{"compound": "the second transition state in the aqueous cleavage of the Si-N bond of Si(NH2)2F-NHSiH3 (a cluster model of silicon nitride) by NH3", "system": "3 further explicit waters, etchant at 1 mol/L, associative path; at this point: H transfer", "method": "B3LYP-D4/C-PCM", "internuclear distance of the scissile Si–N bond to the leaving group [Å]": 1.748, "magnitude of the imaginary frequency ν‡ [cm-1]": 989}
{"compound": "the gas-phase reaction Si(CH3)3(NHSi(CH3)3) + B(OH)(OSiH3)2 → Si(CH3)3(OB(OSiH3)2) + Si(CH3)3(NH2)", "system": "second reactant: a molecular model of boron's hydroxyl; surface modeled: silica", "method": "ωB97X-D3(BJ)", "internuclear separation of the reacting Si–N bond in the first reactant [Å]": 1.73, "first-reactant Mayer bond order for the Si–N bond that undergoes reaction": 1.08, "Si Hirshfeld charge (reaction site, first reactant) [e]": 0.42, "R_H–O (reacting bond in reactant 2) [Å]": 0.96, "Mayer bond order (MBO) of the reactive H–O bond in the second reactant": 0.91}
{"compound": "the second transition state in the aqueous cleavage of the Si-N bond of Si(OPO(OH)2)(OH)2-NHSiH3 (a cluster model of nitride in phosphoric acid) by HF2⁻", "system": "3 further explicit waters, etchant at 1 mol/L, associative path; at this point: 3 H transfers", "method": "B3LYP-D4/C-PCM", "internuclear distance of the scissile Si–N bond to the leaving group [Å]": 1.794, "magnitude of the imaginary frequency ν‡ [cm-1]": 456}
{"compound": "the fourth transition state in the aqueous cleavage of the Si-N bond of Si(NH2)3-NHSiF3 (a cluster model of silicon nitride) by HF", "system": "3 further explicit waters, etchant at 1 mol/L, associative path; at this point: Si-N breaks", "method": "B3LYP-D4/C-PCM", "internuclear distance of the scissile Si–N bond to the leaving group [Å]": 3.008, "magnitude of the imaginary frequency ν‡ [cm-1]": 52}
{"compound": "first intermediate in the aqueous cleavage of the Si-N bond of Si(OSiH3)3-NHSiH3 (a cluster model of silicon oxynitride) by HF", "system": "3 further explicit waters, etchant at 1 mol/L, associative path; at this point: adduct", "method": "B3LYP-D4/C-PCM", "internuclear distance of the scissile Si–N bond to the leaving group [Å]": 1.745, "silicon–fluorine distance in the new bond [Å]": 1.768, "angle between the newly formed bond and the leaving-group bond [°]": 88}
{"compound": "the fourth intermediate in the aqueous cleavage of the Si-N bond of Si(NH2)3-NHSiF3 (a cluster model of silicon nitride) by water (helped by H3PO4)", "system": "3 further explicit waters, etchant at 1 mol/L, associative path; at this point: adduct", "method": "B3LYP-D4/C-PCM", "internuclear distance of the scissile Si–N bond to the leaving group [Å]": 1.996, "silicon–oxygen distance in the new bond [Å]": 1.651, "angle between the newly formed bond and the leaving-group bond [°]": 83}
{"compound": "the second transition state in the aqueous cleavage of the Si-N bond of Si(NHSiH3)3-NH2 (a cluster model of silicon nitride) by H3PO4", "system": "3 further explicit waters, etchant at 1 mol/L, associative path; at this point: H transfer", "method": "B3LYP-D4/C-PCM", "internuclear distance of the scissile Si–N bond to the leaving group [Å]": 2.043, "magnitude of the imaginary frequency ν‡ [cm-1]": 927}
{"compound": "gas-phase ligand exchange SiH3N(CH3)2 + SiH3N(CH3)2 → SiH2(N(CH3)2)2 + SiH4", "method": "ωB97X-D3(BJ)", "new Si–N bond length in the first product [Å]": 1.71, "Mayer bond order of the new Si-N bond in the first product": 1.12, "Hirshfeld stockholder charge on the first product's silicon atom [e]": 0.38, "length of the newly formed Si–H bond in the second product [Å]": 1.48, "Si-H Mayer BO (bond formed, product 2)": 0.96, "q_Hirshfeld(Si) in product 2 [e]": 0.29}
{"compound": "the third transition state in the aqueous cleavage of the Si-N bond of SiH2(NH2)-NHSiH3 (a cluster model of hydrogen-rich nitride or polysilazane) by acid hydrolysis with H3O⁺", "system": "3 further explicit waters, etchant at 1 mol/L, associative path; at this point: H transfer", "method": "B3LYP-D4/C-PCM", "internuclear distance of the scissile Si–N bond to the leaving group [Å]": 1.807, "magnitude of the imaginary frequency ν‡ [cm-1]": 885}
{"compound": "second intermediate in the aqueous cleavage of the Si-N bond of Si(NH2)2(OH)-NHSiH3 (a cluster model of silicon nitride) by HO2⁻ (keeping its O-O bond)", "system": "3 further explicit waters, etchant at 1 mol/L, associative path; at this point: adduct", "method": "B3LYP-D4/C-PCM", "internuclear distance of the scissile Si–N bond to the leaving group [Å]": 1.961}
{"compound": "the third intermediate in the aqueous cleavage of the Si-N bond of Si(NH2)3-N(CH3)SiH3 (a cluster model of SiCN) by HF", "system": "3 further explicit waters, etchant at 1 mol/L, associative path; at this point: adduct", "method": "B3LYP-D4/C-PCM", "internuclear distance of the scissile Si–N bond to the leaving group [Å]": 2.105, "silicon–fluorine distance in the new bond [Å]": 1.718, "angle between the newly formed bond and the leaving-group bond [°]": 177}
{"compound": "the sixth transition state in the aqueous cleavage of the Si-N bond of SiF3-NHSiH3 (a cluster model of silicon nitride) by water (helped by F⁻)", "system": "3 further explicit waters, etchant at 1 mol/L, associative path; at this point: Si-N breaks and H transfer", "method": "B3LYP-D4/C-PCM", "internuclear distance of the scissile Si–N bond to the leaving group [Å]": 2.887, "magnitude of the imaginary frequency ν‡ [cm-1]": 83}
{"compound": "TS1 of aqueous Si-N scission by H₂PO₄⁻ (silicon nitride modeled as the cluster Si(NH₂)₃-NH₂)", "system": "3 further explicit waters, etchant at 1 mol/L, associative path; at this point: Si-O forms", "method": "B3LYP-D4/C-PCM", "internuclear distance of the scissile Si–N bond to the leaving group [Å]": 1.703, "magnitude of the imaginary frequency ν‡ [cm-1]": 119, "incipient Si–O bond length [Å]": 2.267, "∠(incoming group···central atom–leaving group) [°]": 80}
{"compound": "gaseous Si(NMe2)2(OEt)⁺", "system": "singlet, cation of: bis(dimethylamido)(ethoxo)silicon", "method": "ωB97X-D3(BJ)", "distance between the central Si atom and a coordinating N atom [Å]": 1.650, "d(Si–O) [Å]": 1.576, "angle between two Si–N bonds [°]": 123, "narrowest N–Si–O angle [°]": 116, "max. bond angle N-Si-O [°]": 122}
{"compound": "second transition state in the aqueous cleavage of the Si-N bond of Si(NH2)2F-NHSiH3 (a cluster model of silicon nitride) by HF with HCl", "system": "3 further explicit waters, etchant at 1 mol/L, its parts already together, associative path; at this point: H transfer", "method": "B3LYP-D4/C-PCM", "internuclear distance of the scissile Si–N bond to the leaving group [Å]": 1.801, "magnitude of the imaginary frequency ν‡ [cm-1]": 911}
{"compound": "first transition state in the aqueous cleavage of the Si-N bond of Si(NH2)3-NH2 (a cluster model of silicon nitride) by acetic acid", "system": "3 further explicit waters, etchant at 1 mol/L, associative path; at this point: Si-O forms", "method": "B3LYP-D4/C-PCM", "internuclear distance of the scissile Si–N bond to the leaving group [Å]": 1.853, "magnitude of the imaginary frequency ν‡ [cm-1]": 87, "incipient Si–O bond length [Å]": 2.227, "∠(incoming group···central atom–leaving group) [°]": 84}
{"compound": "gaseous Si(NEt2)2⁺", "system": "doublet, cation of: bis(diethylamido)silicon", "method": "ωB97X-D3(BJ)", "distance between the central Si atom and a coordinating N atom [Å]": 1.665, "angle between two Si–N bonds [°]": 119}
{"compound": "the reactant complex of the gas-phase reaction Si(CH3)2(N(CH3)2)2 + cyclo[OSiH2OSiH2] → Si(CH3)2(N(CH3)2)(OSiH2OSiH2N(CH3)2)", "system": "singlet; second reactant: a molecular model of a siloxane ring of two Si; surface modeled: silica", "method": "ωB97X-D3(BJ)", "Si-N bond distance (bond that forms during the reaction) [Å]": 2.10, "Mayer bond order for the silicon–nitrogen bond established in the course of the reaction": 0.50}
{"compound": "the first intermediate in the aqueous cleavage of the Si-N bond of SiF3-NH2 (a cluster model of silicon nitride) by acid hydrolysis with H3O⁺", "system": "3 further explicit waters, etchant at 1 mol/L, associative path; at this point: adduct", "method": "B3LYP-D4/C-PCM", "internuclear distance of the scissile Si–N bond to the leaving group [Å]": 1.727, "silicon–oxygen distance in the new bond [Å]": 1.947, "angle between the newly formed bond and the leaving-group bond [°]": 86}
{"compound": "fourth transition state in the aqueous cleavage of the Si-N bond of Si(NH2)2F-NHSiH3 (a cluster model of silicon nitride) by H3PO4 with H3O⁺", "system": "3 further explicit waters, etchant at 1 mol/L, its parts already together, associative path; at this point: H transfer", "method": "B3LYP-D4/C-PCM", "internuclear distance of the scissile Si–N bond to the leaving group [Å]": 1.845, "magnitude of the imaginary frequency ν‡ [cm-1]": 359}
{"compound": "reactant complex of the gas-phase ligand exchange Cu(Me-amd) + SiH3N(CH3)2 → Cu(N(CH3)2) + SiH3N(C(CH3)(NCH3))(CH3)", "system": "singlet; Me-amd: N,N'-dimethylacetamidinate", "method": "ωB97X-D3(BJ)", "Si-N bond distance (bond that forms during the reaction) [Å]": 3.20, "Mayer bond order for the silicon–nitrogen bond established in the course of the reaction": 0.05}
{"compound": "third intermediate in the aqueous cleavage of the Si-N bond of Si(OH)3-NH2 (a cluster model of silicon nitride) by OH⁻", "system": "1 further explicit water, etchant at 1 mol/L, associative path; at this point: adduct", "method": "B3LYP-D4/C-PCM", "internuclear distance of the scissile Si–N bond to the leaving group [Å]": 2.096}
{"compound": "transition state of the first step of aqueous silicon–nitrogen bond cleavage by H₃PO₄ in the silicon nitride model compound Si(NH₂)₂F–N(SiH₃)₂", "system": "3 further explicit waters, etchant at 1 mol/L, associative path; at this point: Si-O forms", "method": "B3LYP-D4/C-PCM", "internuclear distance of the scissile Si–N bond to the leaving group [Å]": 1.709, "magnitude of the imaginary frequency ν‡ [cm-1]": 96, "incipient Si–O bond length [Å]": 2.416, "∠(incoming group···central atom–leaving group) [°]": 87}
{"compound": "the first transition state in the aqueous cleavage of the Si-N bond of Si(OSiH3)(NH2)2-NHSiH3 (a cluster model of silicon oxynitride) by HF", "system": "3 further explicit waters, etchant at 1 mol/L, associative path; at this point: Si-F forms", "method": "B3LYP-D4/C-PCM", "internuclear distance of the scissile Si–N bond to the leaving group [Å]": 1.698, "magnitude of the imaginary frequency ν‡ [cm-1]": 78, "incipient Si–F bond length [Å]": 2.605, "∠(incoming group···central atom–leaving group) [°]": 78}